Relaxed structures from a DFT study of Cr on W's site at the 1/2⟨111⟩ edge dislocation in W (Im-3m)

They can include metastable forms and reference structures, such as a clean host or a free molecule. Learned potentials proposed many of the starting structures, and made any amorphous part.

The defect in the dipole's cell (CrW608), relaxed in PBEsol with the first 428 atoms held:
609
Lattice="39.8148 0 0 0.4843 31.2347 -2.5757 0 0 7.7272" pbc="T T T"
W 0.711 15.689 -1.291
W 3.355 15.82 -1.294
W 16.659 15.759 -1.286
W 6.01 15.929 -1.294
W 14.012 15.882 -1.284
W 8.679 15.984 -1.291
W 11.351 15.967 -1.287
W 0.592 20.234 -1.29
W 3.272 20.339 -1.292
W 16.762 20.297 -1.286
W 5.967 20.417 -1.292
W 11.377 20.444 -1.288
W 14.076 20.389 -1.286
W 8.672 20.455 -1.29
W 0.388 24.712 -1.285
W 3.152 24.807 -1.289
W 16.925 24.777 -1.291
W 5.909 24.88 -1.291
W 8.663 24.918 -1.29
W 11.415 24.911 -1.289
W 14.168 24.861 -1.289
W 22.781 28.905 -1.29
W 19.92 29.047 -1.291
W 37.164 28.962 -1.287
W 40.011 29.091 -1.287
W 3.028 29.21 -1.289
W 17.08 29.177 -1.29
W 5.849 29.31 -1.29
W 14.257 29.289 -1.29
W 8.653 29.368 -1.291
W 11.45 29.361 -1.29
W 5.374 9.097 -0.057
W 7.901 9.272 -0.063
W 0.574 0.068 -0.001
W 17.627 0.074 -0.002
W 3.426 0.197 -0.001
W 14.772 0.211 -0.003
W 6.273 0.311 -0.003
W 11.928 0.324 0
W 9.102 0.365 -0.002
W 26.237 4.12 -0.001
W 29.012 4.095 0
W 31.789 4.123 0.001
W 23.455 4.192 0
W 34.573 4.195 0
W 20.657 4.295 0.002
W 37.372 4.295 -0.003
W 0.37 4.408 -0.006
W 17.84 4.415 0.005
W 3.21 4.536 -0.01
W 14.991 4.553 0.006
W 6.105 4.687 -0.01
W 12.079 4.715 -0.001
W 9.093 4.819 0
W 23.569 8.638 -0.002
W 26.292 8.576 -0.002
W 29.019 8.553 -0.001
W 31.748 8.574 0.001
W 34.474 8.634 0.002
W 20.855 8.729 0.001
W 37.193 8.722 -0.002
W 18.154 8.838 0.008
W 39.901 8.827 -0.008
W 2.76 8.949 -0.023
W 15.489 8.968 0.026
W 10.375 9.293 0.041
W 18.364 13.384 -0.001
W 39.701 13.363 0
W 2.523 13.502 -0.004
W 15.731 13.528 0.002
W 5.157 13.643 -0.005
W 7.801 13.742 -0.004
W 13.098 13.666 0.002
W 10.452 13.753 0
W 2.43 18.047 -0.005
W 5.097 18.148 -0.005
W 15.82 18.071 0.002
W 7.779 18.21 -0.003
W 10.468 18.217 0
W 13.151 18.166 0.002
W 2.308 22.552 -0.002
W 5.031 22.632 -0.004
W 15.933 22.578 -0.001
W 7.758 22.681 -0.003
W 10.486 22.687 -0.001
W 13.212 22.651 0
W 18.875 26.91 -0.005
W 39.164 26.873 0.003
W 2.158 26.983 0
W 16.072 27.02 -0.002
W 4.952 27.076 -0.002
W 7.733 27.134 -0.003
W 10.508 27.145 -0.002
W 13.285 27.104 -0.001
W 27.611 30.897 -0.001
W 30.434 30.887 0.001
W 24.773 30.992 0
W 33.269 30.965 0
W 21.919 31.124 0
W 36.119 31.087 -0.002
W 38.972 31.217 -0.001
W 12.895 9.13 0.063
W 7.845 6.914 1.249
W 25.276 1.925 1.288
W 28.078 1.872 1.288
W 30.875 1.887 1.288
W 22.458 2.027 1.288
W 33.685 1.962 1.288
W 36.509 2.071 1.286
W 19.623 2.152 1.289
W 39.346 2.193 1.285
W 2.385 2.325 1.284
W 16.77 2.29 1.288
W 13.895 2.44 1.286
W 5.261 2.468 1.286
W 8.141 2.579 1.282
W 11.014 2.568 1.288
W 28.098 6.325 1.287
W 30.85 6.332 1.288
W 22.591 6.436 1.289
W 25.346 6.362 1.287
W 33.605 6.383 1.288
W 19.829 6.534 1.292
W 36.365 6.465 1.286
W 17.058 6.646 1.3
W 39.13 6.564 1.281
W 2.091 6.674 1.271
W 4.908 6.789 1.259
W 14.248 6.765 1.31
W 11.331 6.902 1.325
W 36.219 10.936 1.29
W 20.054 11.022 1.287
W 38.894 11.047 1.287
W 17.401 11.149 1.293
W 1.731 11.175 1.279
W 4.355 11.326 1.27
W 14.775 11.3 1.302
W 6.958 11.479 1.267
W 9.565 11.543 1.288
W 12.173 11.461 1.306
W 1.592 15.734 1.284
W 17.539 15.714 1.289
W 14.896 15.844 1.292
W 4.239 15.86 1.281
W 12.24 15.945 1.29
W 6.899 15.955 1.283
W 9.57 15.986 1.287
W 1.483 20.271 1.284
W 17.653 20.261 1.288
W 4.169 20.369 1.283
W 6.868 20.435 1.285
W 12.278 20.431 1.289
W 14.973 20.361 1.29
W 9.574 20.457 1.287
W 1.309 24.746 1.289
W 17.845 24.745 1.283
W 4.072 24.835 1.286
W 15.086 24.836 1.286
W 6.828 24.898 1.285
W 9.58 24.921 1.286
W 12.332 24.899 1.287
W 35.253 28.87 1.289
W 20.871 29.001 1.285
W 38.115 29.006 1.289
W 1.141 29.131 1.288
W 18.025 29.135 1.285
W 3.97 29.246 1.286
W 6.786 29.336 1.285
W 12.383 29.343 1.285
W 15.196 29.255 1.286
W 9.586 29.374 1.285
W 3.644 8.994 2.544
W 6.228 9.16 2.504
W 8.746 9.3 2.54
W 18.579 0.028 2.575
W 1.525 0.112 2.575
W 4.377 0.238 2.574
W 15.724 0.166 2.573
W 7.218 0.338 2.571
W 12.874 0.291 2.574
W 10.042 0.362 2.574
W 27.163 4.106 2.575
W 29.937 4.099 2.576
W 32.716 4.143 2.576
W 24.384 4.164 2.575
W 35.505 4.226 2.575
W 21.591 4.258 2.577
W 38.308 4.331 2.572
W 1.313 4.449 2.568
W 18.781 4.373 2.579
W 15.946 4.505 2.583
W 4.167 4.583 2.566
W 7.089 4.737 2.574
W 13.058 4.661 2.581
W 10.076 4.81 2.566
W 24.476 8.614 2.573
W 27.2 8.563 2.574
W 29.928 8.555 2.576
W 32.656 8.59 2.577
W 21.758 8.696 2.575
W 35.381 8.661 2.577
W 19.052 8.8 2.581
W 38.098 8.755 2.572
W 0.982 8.865 2.564
W 16.375 8.921 2.593
W 13.754 9.07 2.625
W 11.222 9.255 2.642
W 19.244 13.339 2.574
W 37.936 13.276 2.577
W 0.766 13.408 2.574
W 16.608 13.479 2.577
W 3.401 13.55 2.571
W 13.976 13.623 2.578
W 6.037 13.683 2.571
W 11.336 13.732 2.577
W 8.685 13.758 2.573
W 0.66 17.966 2.572
W 16.705 18.033 2.577
W 3.317 18.084 2.57
W 14.043 18.138 2.578
W 5.99 18.174 2.571
W 8.675 18.219 2.573
W 11.364 18.205 2.576
W 0.498 22.487 2.577
W 16.838 22.548 2.574
W 3.215 22.581 2.572
W 14.12 22.63 2.576
W 5.939 22.653 2.572
W 8.667 22.688 2.573
W 11.395 22.68 2.575
W 19.814 26.871 2.57
W 40.102 26.911 2.577
W 3.09 27.016 2.574
W 17.005 26.986 2.572
W 5.88 27.1 2.573
W 8.658 27.144 2.573
W 11.433 27.137 2.574
W 14.212 27.08 2.574
W 28.553 30.881 2.576
W 31.377 30.904 2.578
W 25.72 30.953 2.575
W 34.218 31.004 2.575
W 22.871 31.078 2.576
W 37.07 31.13 2.574
W 20.015 31.216 2.575
W 3.022 6.712 3.841
W 5.87 6.835 3.829
W 5.223 11.382 3.842
W 7.826 11.514 3.846
W 26.212 1.9 3.864
W 29.01 1.869 3.864
W 31.81 1.906 3.864
W 23.399 1.989 3.863
W 34.625 1.996 3.863
W 20.57 2.109 3.864
W 37.454 2.111 3.861
W 0.48 2.236 3.86
W 17.724 2.243 3.864
W 3.342 2.372 3.86
W 14.856 2.39 3.862
W 6.223 2.512 3.862
W 11.973 2.532 3.86
W 9.099 2.584 3.859
W 26.263 6.345 3.862
W 29.015 6.322 3.863
W 31.768 6.345 3.864
W 23.51 6.408 3.863
W 34.524 6.407 3.863
W 20.75 6.499 3.866
W 37.286 6.497 3.86
W 0.238 6.599 3.854
W 17.984 6.607 3.872
W 15.193 6.724 3.884
W 8.96 6.919 3.85
W 12.319 6.864 3.899
W 20.943 10.983 3.861
W 37.113 10.971 3.865
W 18.283 11.105 3.866
W 39.78 11.088 3.86
W 2.609 11.222 3.852
W 15.648 11.246 3.874
W 13.041 11.413 3.883
W 10.437 11.53 3.874
W 39.646 15.643 3.862
W 18.419 15.668 3.863
W 2.473 15.778 3.858
W 15.778 15.802 3.867
W 5.124 15.897 3.857
W 13.127 15.916 3.867
W 7.788 15.974 3.86
W 10.46 15.981 3.864
W 2.377 20.306 3.859
W 15.868 20.331 3.865
W 5.068 20.395 3.859
W 7.77 20.447 3.861
W 13.178 20.412 3.865
W 10.476 20.453 3.863
W 18.767 24.71 3.857
W 39.28 24.678 3.868
W 2.231 24.778 3.863
W 16.005 24.808 3.861
W 4.99 24.859 3.861
W 7.746 24.911 3.861
W 10.498 24.919 3.862
W 13.25 24.882 3.862
W 36.209 28.917 3.865
W 21.824 28.954 3.861
W 39.063 29.049 3.864
W 18.971 29.092 3.86
W 2.086 29.171 3.863
W 16.137 29.217 3.861
W 4.91 29.28 3.861
W 13.319 29.319 3.861
W 7.72 29.356 3.861
W 10.518 29.371 3.861
W 16.676 0.12 5.149
W 5.325 0.277 5.149
W 13.822 0.253 5.149
W 8.161 0.356 5.148
W 36.438 4.259 5.149
W 39.246 4.369 5.146
W 2.259 4.491 5.142
W 5.133 4.634 5.141
W 11.078 4.768 5.137
W 25.384 8.593 5.149
W 39.001 8.79 5.146
W 1.873 8.905 5.135
W 4.513 9.043 5.108
W 7.064 9.223 5.073
W 20.125 13.295 5.148
W 1.645 13.455 5.149
W 4.278 13.598 5.146
W 6.918 13.717 5.147
W 1.544 18.008 5.147
W 4.206 18.118 5.146
W 6.884 18.195 5.147
W 17.742 22.515 5.148
W 4.122 22.608 5.147
W 6.848 22.669 5.148
W 20.755 26.829 5.144
W 17.939 26.949 5.147
W 6.806 27.119 5.148
W 9.583 27.148 5.149
W 15.141 27.052 5.149
W 39.438 0.025 5.15
W 2.475 0.155 5.151
W 10.984 0.347 5.151
W 25.311 4.14 5.151
W 28.088 4.098 5.151
W 30.863 4.108 5.152
W 22.524 4.224 5.152
W 33.644 4.167 5.151
W 19.72 4.334 5.154
W 16.896 4.459 5.158
W 14.028 4.606 5.156
W 8.095 4.783 5.159
W 28.11 8.556 5.15
W 30.838 8.562 5.152
W 33.565 8.611 5.153
W 22.663 8.666 5.15
W 36.287 8.69 5.151
W 19.952 8.763 5.154
W 17.263 8.878 5.163
W 14.616 9.017 5.187
W 12.057 9.2 5.225
W 9.556 9.3 5.156
W 38.819 13.319 5.152
W 17.486 13.431 5.151
W 14.854 13.577 5.154
W 12.218 13.703 5.154
W 9.568 13.762 5.15
W 17.589 17.992 5.153
W 14.932 18.106 5.154
W 9.572 18.221 5.15
W 12.259 18.189 5.153
W 1.403 22.52 5.151
W 15.027 22.606 5.151
W 9.577 22.69 5.15
W 12.304 22.668 5.151
W 38.225 26.834 5.155
W 1.223 26.947 5.152
W 4.022 27.047 5.15
W 12.358 27.123 5.15
W 26.667 30.92 5.15
W 29.493 30.878 5.151
W 32.322 30.931 5.152
W 23.822 31.034 5.152
W 35.168 31.045 5.15
W 20.968 31.17 5.151
W 38.021 31.173 5.15
W 27.145 1.883 6.44
W 29.943 1.875 6.44
W 32.746 1.932 6.439
W 24.338 1.955 6.439
W 35.567 2.032 6.438
W 21.515 2.067 6.44
W 18.675 2.197 6.44
W 38.399 2.151 6.436
W 1.431 2.28 6.436
W 15.814 2.339 6.439
W 4.301 2.42 6.437
W 12.933 2.49 6.436
W 7.182 2.55 6.436
W 10.057 2.582 6.439
W 27.181 6.332 6.438
W 29.933 6.325 6.439
W 24.428 6.383 6.439
W 32.686 6.362 6.44
W 35.444 6.435 6.438
W 21.671 6.467 6.441
W 38.208 6.53 6.435
W 1.163 6.636 6.426
W 18.907 6.569 6.446
W 3.961 6.749 6.413
W 6.849 6.882 6.393
W 21.835 10.947 6.436
W 38.005 11.008 6.439
W 0.849 11.131 6.433
W 19.167 11.063 6.44
W 16.523 11.196 6.447
W 3.483 11.273 6.424
W 6.089 11.435 6.417
W 8.694 11.537 6.429
W 16.128 6.685 6.456
W 13.293 6.811 6.466
W 10.273 6.922 6.451
W 13.906 11.357 6.457
W 11.304 11.501 6.455
W 19.3 15.623 -1.289
W 27.303 19.74 -1.314
W 29.893 19.705 -1.3
W 32.496 19.807 -1.27
W 24.7 19.888 -1.309
W 22.08 20.049 -1.298
W 35.106 19.97 -1.276
W 37.743 20.111 -1.284
W 19.433 20.181 -1.291
W 28.318 24.3 -1.31
W 25.304 24.43 -1.315
W 34.631 24.491 -1.265
W 22.47 24.557 -1.306
W 37.431 24.605 -1.277
W 19.69 24.673 -1.296
W 28.538 28.657 -1.289
W 31.41 28.689 -1.287
W 25.664 28.752 -1.286
W 34.293 28.821 -1.287
W 31.738 24.356 -1.246
W 26.546 22.04 -0.078
W 29.024 13.026 -0.001
W 23.666 13.14 -0.005
W 26.339 13.06 -0.004
W 31.711 13.052 0.003
W 34.388 13.127 0.003
W 37.051 13.236 0.002
W 21.008 13.253 -0.003
W 26.385 17.546 -0.005
W 29.028 17.489 -0.001
W 31.672 17.531 0.004
W 34.313 17.647 0.004
W 23.748 17.67 -0.006
W 21.115 17.814 -0.002
W 36.948 17.789 0.001
W 18.474 17.949 0.001
W 39.591 17.923 -0.002
W 29.041 21.93 -0.007
W 23.987 22.226 -0.038
W 34.077 22.198 0.042
W 36.719 22.336 0.015
W 21.338 22.365 -0.014
W 18.646 22.48 -0.005
W 39.409 22.451 0.004
W 27.521 26.467 0.01
W 30.495 26.451 -0.008
W 24.57 26.636 -0.006
W 33.459 26.605 0.007
W 36.335 26.75 0.007
W 21.701 26.784 -0.008
W 31.527 22.015 0.079
W 25.419 10.833 1.284
W 28.12 10.792 1.286
W 30.826 10.798 1.288
W 33.527 10.849 1.29
W 22.729 10.914 1.284
W 25.473 15.332 1.283
W 28.137 15.269 1.286
W 30.805 15.277 1.292
W 22.821 15.445 1.282
W 33.469 15.35 1.293
W 36.121 15.466 1.291
W 20.179 15.577 1.286
W 38.764 15.599 1.288
W 28.17 19.713 1.296
W 30.761 19.726 1.311
W 25.567 19.83 1.269
W 33.364 19.861 1.309
W 22.956 19.998 1.276
W 35.981 20.02 1.298
W 20.317 20.139 1.284
W 38.628 20.154 1.29
W 29.633 24.302 1.307
W 26.281 24.376 1.253
W 32.723 24.404 1.319
W 23.406 24.518 1.266
W 35.57 24.529 1.308
W 20.614 24.636 1.277
W 38.356 24.642 1.296
W 26.624 28.709 1.289
W 29.496 28.655 1.291
W 32.37 28.728 1.287
W 23.74 28.853 1.287
W 27.379 21.979 2.508
W 24.851 22.172 2.526
W 27.233 13.041 2.573
W 29.92 13.029 2.576
W 24.555 13.109 2.571
W 32.605 13.071 2.578
W 21.892 13.213 2.572
W 35.278 13.16 2.579
W 27.27 17.523 2.577
W 29.901 17.51 2.59
W 24.628 17.624 2.572
W 32.55 17.566 2.582
W 35.189 17.694 2.58
W 21.994 17.767 2.573
W 37.827 17.835 2.576
W 19.355 17.906 2.576
W 29.843 21.899 2.63
W 32.354 22.08 2.647
W 34.944 22.247 2.606
W 22.227 22.321 2.557
W 19.547 22.443 2.569
W 37.61 22.376 2.586
W 28.52 26.425 2.583
W 31.503 26.5 2.576
W 25.54 26.579 2.569
W 22.651 26.738 2.567
W 34.426 26.657 2.583
W 37.281 26.792 2.582
W 26.471 19.778 3.842
W 23.841 19.945 3.848
W 27.269 24.331 3.83
W 24.35 24.477 3.84
W 21.54 24.597 3.85
W 26.318 10.815 3.861
W 29.022 10.788 3.863
W 31.727 10.81 3.865
W 23.624 10.883 3.86
W 34.426 10.875 3.866
W 26.36 15.305 3.859
W 29.026 15.267 3.863
W 31.694 15.294 3.866
W 23.704 15.404 3.858
W 34.354 15.385 3.868
W 21.06 15.532 3.86
W 37.003 15.51 3.866
Cr 29.031 19.69 3.861
W 31.592 19.759 3.883
W 34.222 19.917 3.88
W 21.204 20.095 3.857
W 36.857 20.067 3.87
W 18.546 20.222 3.863
W 39.514 20.195 3.863
W 30.742 24.317 3.893
W 33.683 24.45 3.89
W 36.503 24.567 3.878
W 27.582 28.672 3.862
W 30.453 28.66 3.868
W 24.701 28.802 3.863
W 33.332 28.773 3.864
W 28.128 13.031 5.149
W 25.446 13.081 5.147
W 22.778 13.175 5.147
W 28.155 17.516 5.136
W 30.786 17.512 5.149
W 25.509 17.584 5.144
W 22.872 17.719 5.146
W 38.708 17.88 5.15
W 28.229 21.907 5.087
W 25.716 22.111 5.085
W 23.115 22.275 5.124
W 20.446 22.405 5.142
W 29.501 26.415 5.15
W 23.606 26.689 5.144
W 30.816 13.036 5.153
W 33.497 13.097 5.154
W 36.165 13.197 5.154
W 33.432 17.603 5.154
W 36.068 17.742 5.153
W 20.236 17.861 5.15
W 30.69 21.959 5.213
W 33.213 22.143 5.206
W 35.83 22.292 5.171
W 38.508 22.414 5.158
W 26.518 26.524 5.15
W 32.486 26.552 5.159
W 35.383 26.705 5.16
W 27.219 10.801 6.437
W 29.924 10.791 6.439
W 32.628 10.827 6.441
W 24.521 10.857 6.435
W 35.323 10.905 6.442
W 27.248 15.284 6.434
W 29.916 15.266 6.44
W 32.582 15.319 6.443
W 24.588 15.366 6.433
W 35.238 15.425 6.443
W 21.94 15.487 6.434
W 37.884 15.554 6.44
